Computed values

## IrGe4 (P3121, trigonal)
PET-OMat-S (machine-learned potential) results
volume: 18 Å³/atom

## CaPbC2O6 (R-3, rhombohedral)
DFT (LDA) results
volume: 13 Å³/atom

## Ni2AuZn (I4/mmm), -1.5% biaxial strain in the (001) plane
DFT (r2SCAN) results
volume: 13 Å³/atom

## Mg2Ge3 (C2/m, monoclinic)
DFT (PBEsol) results
volume: 19 Å³/atom